DFT results

Be4Te3O [Amm2, orthorhombic] / DFT-PBEsol (remark: doubtful: the cell and its end members may not have kept one structure) / ΔE_mix vs. P42/mnm BeO and P42/mnm BeTe 380.6 meV per atom